First-principles data

Crystal  Symmetry  Case  Method  Remark  Result
ZnTe  F-43m  90° Shockley partial, Burgers vector 1/6⟨112⟩, line along ⟨110⟩, glide plane (111), core structure: glide set, unreconstructed, dipole array with cores 20 Å apart  HSE06 on r2SCAN geometries  the same calculation in r2SCAN missed its lab check; the structures' cores lie at unlike spacings  relative core energy ΔE$_{core}$ (vs the r2SCAN ground-state core, mean of Te and Zn cores) -0.006 eV/Å
Ir(111) surface with a 1/4 ML (2×2) oxygen overlayer in fcc hollow sites  -  C atom (bonded to 3 H and C; one of 3 alike) of intact adsorbed dicobalt hexacarbonyl tert-butylacetylene, adsorption density 0.98 nm⁻²  r2SCAN+rVV10  at best metastable, as a reacted form is lower  carbon–hydrogen bond length 1.09 Å; C–C bond length 1.54 Å; height h above the top non-H atom of the adsorbate-free slab 2.5 Å